Calculated properties

Crystal; Symmetry; Method; Remark; E_mix (ref. Cs4AuBr3 and Cs4AgBr3, both Cmmm) [meV per atom]
Cs8AgAuBr6; Immm; AM05; doubtful: it includes the strain energy of another functional's geometry; 0.311